DFT results

Formula; Case; Method; Shortest distance from the central niobium atom to a ligand chlorine atom [Å]; Maximum Nb–Cl distance (central atom to ligand) [Å]; Distance between the niobium and oxygen atoms [Å]; Cl-Nb-Cl bond angle (min.) [deg]; ∠(Cl–Nb–Cl)_max [deg]; Minimum Cl-Nb-O angle [deg]
gaseous NbCl5(OH2)⁻; doublet, anion of: aquapentachloroniobium; ωB97X-D3(BJ); 2.310; 2.448; 2.335; 87; 168; 77